Calculated properties

Crystal & System & Theory & Remark & Result \\
\hline
germanium (100) surface in the 2×1 reconstruction with one hydrogen atom at each end of every dimer & etch step (*Ge)GeF3 + HF(g) + H2O(g) → *GeH + GeF4(g) + H2O(g) (HF breaking the last Ge-Ge back bond, with H2O as the proton's relay; once the site has reacted with 2 HF), 1.28 nm² surface cell & r2SCAN+rVV10 & - & ZPE correction to the activation energy from the adsorbed state -0.10 eV; ΔE_ZPE of the transition state vs. separated reactants 0.06 eV; ZPE contribution to E_coads of both molecules before reaction 0.16 eV \\
OH-terminated α-cristobalite SiO2(101), 4.9 single SiOH/nm² & reaction Zn-O-H* + Hf(NMe2)4 → Zn-O-Hf(NMe2)3* + HNMe2 (next cycle's ligand exchange; following O-H* + ZnMe2 → O-ZnMe* + CH4 and then O-ZnMe* + H2O → O-Zn(OH)* + CH4; the grafted Zn is bonded to one O and one OH of the surface), 1.63 nm² surface cell & r2SCAN+rVV10 & - & zero-point energy correction to the activation energy from the adsorbed state -0.12 eV; ΔE_ZPE of the TS with respect to the separated reactants -0.06 eV; ΔE_ZPE of adsorption, prior to reaction 0.06 eV; ΔE_ZPE of the overall reaction, from separated reactants to separated products 0.03 eV \\
bare Si(001)-(2×1) surface, biaxial strain −1.5% & reaction GeH4(g) → GeH3* + H* (dissociative adsorption) at the two atoms of one dimer (bare Si and bare Si), 2.29 nm² surface cell & r2SCAN+rVV10 & - & zero-point energy correction to the activation energy from the adsorbed state -0.02 eV; ΔE_ZPE of the TS with respect to the separated reactants 0.00 eV; ΔE_ZPE of adsorption, prior to reaction 0.03 eV; change in zero-point energy from the separated reactants to the product 0.06 eV \\
amorphous InGaZnO4 with 6.9 OH per nm² & reaction O-SiH2I* + H2O → O-SiH2(OH)* + HI (co-reactant's ligand exchange; following O-H* + SiH2I2 → O-SiH2I* + HI; the grafted Si is bonded to one O of the surface), 1.16 nm² cell & r2SCAN+rVV10 & one patch of a glass that a learned potential made & zero-point correction to the activation barrier (from an intermediate) -0.12 eV; ΔE_ZPE of the TS with respect to the separated reactants 0.13 eV; ΔE_ZPE of adsorption, prior to reaction 0.11 eV; ΔE_ZPE of the overall reaction, from separated reactants to separated products -0.06 eV \\
hydroxylated wurtzite ZnO(0001), OH_br density = 5.6 nm⁻² (br = bridging) & reaction O-H* + InMe3 → O-InMe2* + CH4 (first ligand exchange), 1.08 nm² surface cell & r2SCAN+rVV10 & the polar slab has an unscreened field & zero-point energy correction to the activation energy from the adsorbed state -0.13 eV; ΔE_ZPE of the TS with respect to the separated reactants -0.08 eV; ΔE_ZPE of adsorption, prior to reaction 0.06 eV; ΔE_ZPE of the overall reaction, from separated reactants to separated products 0.00 eV \\
Cl-covered Ru(0001) (1.0 Cl atoms per nm² on the terrace) & etch step *Ru + *Cl → RuCl(g) (the Ru is an adatom, and takes Cl from the terrace), 1.01 nm² surface cell & r2SCAN+rVV10 & a structure isn't fully relaxed & ΔE_ZPE for the activation barrier -0.02 eV \\
β-phase Si3N4 (0001) surface functionalized with NH2 at 6.0 groups/nm² and NH at 6.0 groups/nm² & etch step (*N)SnF3 + HCl(g) → *NH + SnClF3(g) (HCl breaking the last Sn-N back bond; once the site has reacted with 2 HF; Sn in place of the reacting Si atom; the site also has a dative bond to *NH; the site also has a dative bond to *NH2), 1.50 nm² surface cell & r2SCAN+rVV10 & the saddle covers only a later part of the step & ZPE correction to the activation energy from the adsorbed state 0.09 eV; ΔE_ZPE of the transition state vs. separated reactants 0.13 eV \\
Mo(110), with half a layer of O in threefold hollows (2×1) & etch step *Mo + *OH + HF(g) → *Mo-F + H2O(g) (HF turning OH into H2O; once the site has reacted with 1 HF), 1.12 nm² surface cell & r2SCAN+rVV10 & - & zero-point correction to the activation barrier from the adsorbed state -0.02 eV; ZPVE correction to the saddle-point energy relative to isolated reactants 0.07 eV; zero-point vibrational energy correction to the adsorption energy before reaction 0.09 eV; zero-point contribution to the reaction energy with reactants and products both at infinite separation 0.00 eV \\